Task: estimate the DD-r²SCAN result for a selenium-on-oxygen substitution in baddeleyite-type hafnium oxide (on the O site with 3 Hf neighbours at a mean 2.08 Å, net spin 1 μB at charge +3 and 0 μB at charge +2) (remark: it has rearranged away from the named sites; one charge is never the lowest (negative U); such values missed their lab check).
Answer: PL FWHM (0 K, electron capture, initial charge +3) 0.47 eV

Q: What does rev-vdW-DF2 give for O-precovered Mo(110) (6.2 O per nm²) with adsorbed MoOCl2 (1.12 nm² cell) (remark: the layer rearranges into a higher form than its reference, and a lower one may exist; an adsorbed state may be short-lived)?
A: The Bader charge on the adsorbate (net) is -1.35 e, the Δφ on adsorption is -0.07 eV and the maximum harmonic vibrational wavenumber of the adsorbate is 575 cm^-1.

Task: estimate the LAK on r²SCAN geometries result for a Zn atom (bonded to 4 O; 4.00 Å from the defect) at an O vacancy holding one H (charge +1; as H on metal; the missing O was bonded to 1 In, 1 Ga and 2 Zn; nearest metals Zn at 2.0 Å, Zn at 2.0 Å, In at 2.5 Å, Ga at 2.9 Å and Ga at 3.2 Å) in amorphous InGaZnO_x (In/Ga/Zn molar ratio 3/1/2) (remark: such values missed their lab check; a learned potential made the glass).
Answer: C_Q (e²qQ/h) of ⁶⁷Zn 30.5 MHz

Task: estimate the scalar-relativistic MP2 result for an isolated pair of neutral Ni atoms (lowest electronic state found, spin-unrestricted) (remark: less sure, as one determinant describes the pair poorly; unlike r2SCAN's).
Answer: net number of unpaired electrons at 1.6 Å 0.00

Q: What does B3LYP-D4/C-PCM give for the second transition state in the aqueous oxidation of the In-N bond of InCl2(H2O)-NH2 (a cluster model of InN) by H2O2 (3 further explicit waters, etchant at 1 mol/L, multistep oxidation; at this point: In-O forms, N-O forms, In-N breaks and O-O breaks)?
A: The length of the In–N bond to the leaving group is 3.437 Å, the abs(ν_imag) is 420 cm^-1, the forming In–O bond distance is 2.282 Å and the forming bond–leaving group bond angle is 83 °.

Task: estimate the r²SCAN with semicore states result for an O atom (bonded to 2 In and 1 Ga at 1.84 to 2.18 Å) in amorphous InGaZnO_x (In/Ga/Zn molar ratio 3/2/1) (defect-free, quenched sample 2) (remark: such values missed their lab check; a learned potential made the glass).
Answer: electric quadrupole coupling constant C_Q of the O-17 nucleus 6.44 MHz

Task: estimate the r²SCAN+rVV10 result for a lone Cu adatom on a double pseudomorphic Ni layer supported on Cu(100) (remark: not checked against measurements; the added element's arrangement is assumed).
Answer: hopping barrier along the easiest diffusion direction 0.625 eV and E_exch, barrier for swapping with a top-layer atom 1.029 eV

Q: What does r²SCAN+rVV10 on rev-vdW-DF2 geometries give for an ordered monolayer of the alkene C6H12 (Ge-H* + R-CH=CH2 → Ge-CH2CH2R*, R = butyl) on Ge(100)-(2×1), with one H on each dimer atom (3.13 molecules per nm², 1 per cell) (remark: this kind of calculation missed its lab check; such changes were mostly too negative)?
A: The coating-induced work function change Δφ from the vacuum level shift under flat-band conditions is -0.65 eV.

Q: What does PBE0-D3(BJ)//ωB97X-D3(BJ) give for gaseous Sb(SiMe3) (name: (trimethylsilyl)antimony) (remark: the singlet is spin-contaminated, so the true gap is probably about twice this)?
A: The electronic energy of the singlet state with respect to the triplet state is 0.29 eV.

Task: estimate the r²SCAN result for a Ga atom (bonded to 3 O and 1 H; to 4 O without the defect; 1.84 Å from the defect) at an O vacancy holding two H (charge +2; as one H on metal and a hydroxyl; the missing O was bonded to 3 Ga; nearest metals Ga at 1.8 Å, Ga at 1.9 Å, Ga at 2.2 Å, Ga at 3.4 Å and Ga at 3.7 Å) in Ga-Zn-O in the amorphous phase (Ga:Zn at. ratio 5:1) (remark: not checked against measurements; a learned potential made the glass; without the cell's charged background, about 0.2 eV higher per unit of positive charge; with the core hole its sign may differ).
Answer: initial-state Ga 1s core-level binding energy shift relative to the Ga average in the defect-free film 0.95 eV and initial-state ΔBE(Ga 1s) vs. the same atom without the defect 0.78 eV

Q: What does PBE0-D3(BJ)//ωB97X-D3(BJ) give for the gas-phase dissociative ionization e⁻ + IrMe → Ir⁺ + CH3 + 2 e⁻ (remark: not checked against measurements; a ground state's spin is unsure)?
A: The 0 K thermochemical threshold energy is 11.62 eV.

Q: What does r²SCAN give for off-center substitutional N at the Si site in ZrSi (zirconium monosilicide) in Cmcm, #63 (remark: not checked against measurements)?
A: The defect formation energy relative to the lowest-energy N site at the Zr-rich limit where a native defect becomes spontaneous is 0.00 eV, the defect formation energy relative to the lowest-energy N site at the Si-rich limit where a native defect becomes spontaneous is 1.60 eV and the relative formation energy of N (most stable site = 0) at chemical potentials midway between the two limits is 0.00 eV.

Task: estimate the RPBE//rev-vdW-DF2 result for the NH2 + O → NH + OH reaction with all species adsorbed on Rh(211) (remark: not checked against measurements).
Answer: reaction energy at infinite separation of the adsorbed species 0.21 eV

Q: What does r²SCAN+rVV10 give for tetragonal ZrO2 (P42/nmc) containing 12.5 at.% Ce (cation basis) aggregated on adjacent cation sites (stress-free, Zr28Ce4O64 cell)?
A: The mean q_B(Ce) is 2.41 e, the mean q_B(Zr) is 2.70 e and the mean q_B(O) is -1.33 e.

Q: What does ωB97M-V//ωB97X-D3(BJ) give for the I-loss channel forming Mn(CO)5⁻ in DEA to gaseous MnI(CO)5 (remark: not checked against measurements; far from the other functionals; the double hybrid and the other functionals disagree)?
A: The 0 K thermochemical threshold energy is 0.14 eV.

Task: estimate the r²SCAN result for an O atom (bonded to 2 In and 1 Zn; 3.49 Å from the defect) at interstitial H (charge -1; as a hydroxyl; nearest metals Zn at 2.5 Å, In at 2.7 Å, In at 2.7 Å, Zn at 3.1 Å and In at 3.3 Å) in low-density a-InGaZnO4 (ρ = 5.24 g/cm³) (remark: not checked against measurements; a learned potential made the glass; it may ionize in a larger cell; metals trap two of the electrons, and in HSE06 such forms are almost never as stable as charge +1; includes a lasting rearrangement of the glass; without the cell's charged background, about 0.2 eV higher per unit of positive charge; with the core hole its sign may differ).
Answer: initial-state O 1s core-level binding energy shift relative to the O average in the defect-free film -0.90 eV and initial-state ΔBE(O 1s) vs. the same atom without the defect -0.35 eV

Q: What does DD-RSH-CAM give for interstitial gold in C (carbon) in Fd-3m, #227 (remark: a lower state may be missing; not converged with the cell's size; spin-orbit coupling matters here, and is left out; less sure for a partly filled d or f shell; the guest may have taken a host atom's site; this method missed its lab check)?
A: The (+1/+2) CTL above the VBM is 0.58 eV and the (+1/+2) CTL below the CBM is 4.98 eV.

Task: estimate the ωB97M-V//ωB97X-D3(BJ) result for the gas-phase dissociative electron attachment e⁻ + GeH2I → GeHI + H⁻ (remark: not checked against measurements).
Answer: 0 K thermochemical threshold energy 1.13 eV

Task: estimate the r²SCAN+rVV10 result for Hf0.5Zr0.5O2 in the tetragonal P42/nmc structure with Gd replacing 6.25% of the cations and F replacing 3.12% of the anions (stress-free, one quasi-random Hf15Zr15Gd2O62F2 cell).
Answer: Gd effective coordination number 7.6, average first-shell bond length of Gd 2.329 Å, Hf effective coordination number 6.4, average first-shell bond length of Hf 2.128 Å, Zr effective coordination number 6.8 and average first-shell bond length of Zr 2.158 Å

Q: What does rev-vdW-DF2 on r²SCAN+rVV10 geometries give for one CO2 molecule in organosilica glass (SiCOH) with equimolar CH3 and Si (model composition Si22C22O33H66) (at one cell's lowest site, centred 1.25 Å from the nearest atom of the undisturbed glass, closest contact O to H 2.53 Å) (remark: not checked against measurements; the glass is a bond-switching model)?
A: The binding energy of the dissolved species in the host (free gas as zero, negative if bound) is -0.27 eV.

Task: estimate the r²SCAN+rVV10 result for pyridine adsorbed on TiN(111), with a full layer of NH in the places of the next N (coverage 1.08 per nm², intact) (remark: an idealized termination).
Answer: surface deformation energy 0.01 eV, adsorbate strain energy (distortion/interaction analysis) 0.00 eV, interaction energy (E_int) of the distorted fragments, adsorbate and surface -0.47 eV and E_ads,nl (nonlocal dispersion part of the adsorption energy) -0.33 eV

Task: estimate the r²SCAN + Boltzmann transport with a constant mean free path result for Li9Al4 in C2/m, #12 (r2SCAN structure, axes b < c < a) (remark: not checked against measurements).
Answer: relative resistivity change in a transverse magnetic field (orbital effect, averaged over three axes, B times mean free path of 100 T nm) 2.2 %, relative resistivity change in a transverse magnetic field (orbital effect, averaged over three axes, B times mean free path of 1000 T nm) 47 %, orbital Δρ/ρ (B ∥ I, three-axis average, Bℓ = 100 T nm) 0.82 % and orbital Δρ/ρ (B ∥ I, three-axis average, Bℓ = 1000 T nm) 15 %

Task: estimate the r²SCAN result for regular O site near the interface between amorphous InGaZnO4 and amorphous Al2O3 on top of it (5.1 Å into the amorphous Al2O3 from interface 1, total charge +1, reaction: O-H → H on another O, sought towards the channel's middle) (remark: one path at one site in one model; not checked against measurements).
Answer: forward activation energy 0.56 eV, reverse barrier 0.77 eV and reaction energy (negative = exothermic) -0.22 eV

Task: estimate the r²SCAN result for interstitial fluorine complexed with interstitial oxygen in c-silicon (in its lowest form at each charge).
Answer: (−1/+1) CTL above the VBM 0.48 eV, linear pressure coefficient of ε(+1/-1) − E_VBM -22 meV/GPa and pressure derivative of the (+1/-1) level depth below the conduction-band minimum 4 meV/GPa

Task: estimate the r²SCAN result for B on N's site in BN in F-43m (in its lowest form at each charge) (remark: not checked against measurements).
Answer: relaxation volume at charge -1, Fermi level at the top of the valence band 4.9 Å³, relaxation volume in charge state -1 with the Fermi level at the conduction band minimum 4.3 Å³, strain derivative of the defect formation energy, dE_f/dε, for biaxial tension in the (001) plane, q = -1, E_F at the VBM -187 meV/%, rate of change of the formation energy with uniaxial-stress tensile strain along [110], q = -1, Fermi energy at the valence band edge, lowest value over orientations -117 meV/% and max. dE_f/dε over orientations (uniaxial stress ∥ [110], tensile ε > 0, q = -1, E_F = E_VBM) -71 meV/%

Task: estimate the transition-state theory on rev-vdW-DF2//r²SCAN+rVV10 result for the reaction [C2H5O]* + Ru(EtCp)2 → EtCp* + [C2H5O]Ru(EtCp) (Ru(EtCp)2 = bis(ethylcyclopentadienyl)ruthenium) at a full inhibitor layer of ethanol (bound by EtOH + OH* → C2H5O* + H2O; 5.4 per nm²), less one molecule per cell, on amorphous Al2O3 with 7.2 OH per nm² (1.11 nm² cell, gas at 10 Pa) (remark: not checked against measurements; a higher saddle may lie on the way; from a constrained structure, not a true saddle; one patch of a glass that a learned potential made; the products lie above the transition state; the slab has a lower form; with estimated vibrations).
Answer: log10 of the net turnover frequency in s⁻¹ at 150 °C, neglecting competing reactions -44.7, log10 of the net turnover frequency in s⁻¹ at 250 °C, neglecting competing reactions -36.6 and log10 of the net turnover frequency in s⁻¹ at 350 °C, neglecting competing reactions -31.1

Task: estimate the scalar-relativistic r²SCAN result for an isolated pair of neutral Al and V atoms (lowest electronic state found, spin-unrestricted).
Answer: expectation value of S² at a separation of 0.15 Å 2.01, expectation value of S² at a separation of 0.2 Å 2.03, expectation value of S² at a separation of 0.25 Å 2.01, expectation value of S² at a separation of 0.3 Å 2.01, expectation value of S² at a separation of 0.35 Å 2.00 and expectation value of S² at a separation of 0.4 Å 2.01

Task: estimate the HSE06 + a hydrogenic model with r²SCAN's band mass result for interstitial boron in zincblende indium arsenide in F-43m, #216 (remark: a lower state may be missing; spin-orbit coupling matters here, and is left out; this method missed its lab check).
Answer: (0/+1) CTL above the VBM 0.43 eV and donor ionization energy (0/+1) 0.00 eV

Task: estimate the scalar-relativistic r²SCAN result for a free pair of neutral beryllium and copper atoms (lowest electronic state found, spin-unrestricted).
Answer: net number of unpaired electrons at 0.8 Å 1, net number of unpaired electrons at 0.9 Å 1, net number of unpaired electrons at 1 Å 1, net number of unpaired electrons at 1.1 Å 1, net number of unpaired electrons at 1.2 Å 1 and net number of unpaired electrons at 1.3 Å 1

Task: estimate the ωB97M-V/SMD//B3LYP-D4 result for the aqueous cleavage of the Si-O bond of Si(OH)-O at a bridgehead of the cage Si(OSiH2O)3SiH (a cluster model of SiO2) by acid hydrolysis with H3O⁺ (3 further explicit waters, etchant at 1 mol/L, associative path) (remark: this method missed its lab check; the change with temperature is unreliable; probably too high, as the hydronium must stay beside the bond).
Answer: activation free energy at 80 °C (largest rise from the reactants or any earlier minimum) 105.2 kJ mol⁻¹, log10 of the reaction rate per bond in 1/s from the Eyring equation at 80 °C with 1 M etchant -2.7, activation free energy at 160 °C (largest rise from the reactants or any earlier minimum) 122.9 kJ mol⁻¹ and log10 of the reaction rate per bond in 1/s from the Eyring equation at 160 °C with 1 M etchant -1.9

Task: estimate the PBEsol on HSE06 geometries result for Al on Si's site next to a vacancy of C in 4H-SiC in P63mc (4H polytype, charge 0, spin 1/2, on the hexagonal site of C and the quasi-cubic site of Si, about Cs symmetry, nucleus: Si with 4 C at 1.88 to 1.89 Å, 3.04 Å from the atom with the most spin, mean of 2 alike).
Answer: spin-up minus spin-down electron count in the atom's Voronoi cell 0.017 electrons

Task: estimate the r²SCAN+rVV10 result for SiH3(NMe2) adsorbed on hydroxylated hexagonal La2O3(0001), with 10.0 OH per nm² (coverage 0.83 per nm², intact) (remark: not checked against measurements; one of several forms of this termination; the surface is metastable, as it has a lower form).
Answer: adsorption energy (negative if bound) -0.97 eV